Simulation summary

r2SCAN gives BaGeSi (Pmmm, no. 47) (remark: metallic, and in good metals electrons carry most of the heat) a B/G ratio of 1.71, a longitudinal sound velocity of 3.76 km/s, a transverse sound velocity of 2.16 km/s, a mean sound velocity v_m of 2.39 km/s, a θ_D of 234 K and a theoretical minimum κ_L of 0.49 W/m·K.
r²SCAN+rVV10 predicts that CdBiSb (P3m1, no. 156) has a density of states at the Fermi energy including spin-orbit interaction of 0.42 per eV per atom.
r²SCAN+rVV10 predicts that Ba6Sb2AsN (P21/c) has a magnitude of the As quadrupole coupling constant of 22.6 MHz, a frequency of the uppermost As NQR line of 11.9 MHz, an electric field gradient (EFG) V_zz at nitrogen nuclei of 0.71 ×10²¹ V/m², an asymmetry parameter of the electric field gradient at N of 0.45, a magnitude of the N quadrupole coupling constant of 0.352 MHz and a frequency of the uppermost N NQR line of 0.303 MHz.
r2SCAN predicts that Sc2PtSn2 (C2/m) has an average interband contribution to Im(ε) in the 800–2500 nm range of 29.